isolated F adatom on Pd(111); DFT-PBEsol; minimum adatom–Pd distance at the TS of the lowest-barrier hop 2.23 angstrom; height above the topmost atom of the clean surface at the saddle point of the lowest-barrier hop 1.60 angstrom; net atomic charge from Bader analysis at the saddle of the easiest hop -0.59 e; magnitude of the adatom's Hirshfeld spin moment at the transition state of the lowest-barrier hop 0.00 Bohr magnetons